DFT results

At the DFT-PBEsol level, BaHgF4 (space group R-3m) shows a C33 of 109.2 GPa, a C44 of 23.54 GPa and a ν (Hill average) of 0.450.

At the PET-OMat-S (machine-learned potential) level, hexagonal Mg2Ni (biaxially strained by +2.4% in the (11-20) plane, cell otherwise fixed) shows an E(ε) − E(0) of 8.819 meV/atom and a mean biaxial stress (tension positive) of 3.284 GPa.

At the DFT-PBE level, ScLuAl2O6 (space group I-42m, no. 121) shows a hole eff. mass (directional harmonic avg.) of 1.115 m_e.

At the MACE-MPA-0 (machine-learned potential) level, TiMnN (space group I-4m2, no. 119) shows a C44 of 87.50 GPa, a ν (Hill average) of 0.166, an aggregate compressional wave velocity VP of 5.975 km s⁻¹, a polycrystalline transverse sound velocity of 3.782 km s⁻¹ and a Debye temperature from elastic constants of 550.6 K.

At the r2SCAN+D3(BJ) level, TaMo3S5Se3 (space group P3m1, no. 156) (biaxially strained by +3% in the (0001) plane, cell otherwise fixed) shows a nearest-neighbor distance averaged over all atoms of 2.486 angstrom, a shortest S nearest-neighbour distance of 2.439 angstrom and a longest S–neighbour distance in the first coordination sphere of 2.481 angstrom.

According to rVV10, Ge3Si (space group P-4m2, no. 115) (biaxially strained by -3% in the (100) plane, cell otherwise fixed) has a lowest zone-centre optic mode frequency (negative when imaginary) of 75.72 cm-1.

According to DFT-PBEsol, CoNi2GeSi2 (space group Pmm2, no. 25) (pressurized to 4 GPa) has a cell volume per atom of 11 Å³/atom.

According to HSE06@PBE, Cd6S5Se (space group P3m1) has a calculated E_gap of 1.7 eV.

According to DFT-PBE, TiMoRh3Co3 (space group P4mm, no. 99) (under biaxial strain of -0.8% in the (001) plane) has a N(E) within ~0.2 eV of EF of 0.781 states/eV per atom.

According to PBE+D3(BJ), NbW2ReS8 (space group P3m1, no. 156) has a N(E) within ~0.4 eV of EF of 0.362 states/eV per atom and a near-EF spin polarization of 11.70 %.

At the DFT-PBE level, Nb3CrCo2B (space group Fd-3m, no. 227) shows a heat of formation of -0.2 eV/atom.

At the DFT-PBEsol level, Ag3Ga5 (space group Amm2) (on the lattice of Ag3Al5) (remark: doubtful) shows a N(E) within ~0.2 eV of EF of 0.353 states/eV per atom.

At the DFT-PBEsol level, Ag (space group Fm-3m) shows a N(E) within ~0.2 eV of EF of 0.263 states/eV per atom, a Fermi-surface average of vF of 14.21 10⁵ m/s, a G_Hill of 35.14 GPa, a VRH Young's modulus of 95.93 GPa, a C11 of 143.4 GPa and a C12 of 106.1 GPa. In the lab, it shows a shear modulus of 30.3 GPa (293 K, isotropic aggregate), a Young's modulus of 81 GPa, a C11 of 122 GPa (cubic, 298 K) and a C12 of 93 GPa (single crystal, 300 K).

At the PBE+D3(BJ) level, HgMgS2 (space group P3m1, no. 156) shows a calculated lowest direct bandgap of 0.847 eV.

At the DFT-PBEsol level, Mn3Co3GaSn (space group P4mm, no. 99) shows a N(E) within ~0.2 eV of EF of 1.038 states/eV per atom, a near-EF spin polarization of -12.16 % and a highest spin magnetic moment among all atomic sites of 2.522 Bohr magnetons.

At the PBE+U level, NaFe2F6 (space group P4_2/mnm, no. 136) shows a heat of formation of -2.7 eV/atom.